{"compound": "tetragonal MnGdSi", "space_group": "P4/nmm", "system": "neutral V(Gd), relative to the pure elements, supercell of 24 atoms", "method": "HSE06", "remark": "doubtful: it includes the strain energy of another functional's geometry", "formation energy [eV]": 2.9}
{"compound": "triclinic Mo2W3Ta3", "space_group": "P-1", "system": "neutral Mo(Ta) (next to 8 W), relative to the pure elements, supercell of 32 atoms", "method": "r²SCAN", "formation energy [eV]": 0.2}